Mg3Cd4 (space group C2/m) | DFT (LDA) | atomic volume 20.1 Å^3/atom
Al4GaInSb6 (space group #156), Al_{Sb}^{0} (site 4 of 6), 36 atoms per supercell, pure elements as reference | PW91 (remark: doubtful: it includes the strain energy of another functional's geometry) | E_f 1.63 eV
PbSnI4 (space group P2/m), sheet, 1 layer | PBEsol+D3 | E_vac − E_CBM 3.86 eV
AlN4ScY2 (space group #166) | DFT-PBE | hole effective mass mh* harmonically averaged over directions 0.406 mₑ | G_VRH 102.8 GPa | Hill-averaged Young's modulus 259.0 GPa | C11 324.6 GPa | C12 122.2 GPa